Computed values

## Sn3O4 in P21/c
r2SCAN+rVV10 results
lowest zone-center optical phonon frequency (negative if imaginary): 77.19 cm-1